{"formula": "7 S atoms per nm² between two MnP-type NiSi(010) crystals", "case": "stacking from bottom to top, close-packed rows parallel", "xc": "r²SCAN", "remark": "an idealized interface", "mean Bader charge of the interlayer's S atoms [e]": -1.15, "shortest S-Si distance [Å]": 2.26, "shortest S-Ni distance [Å]": 2.26}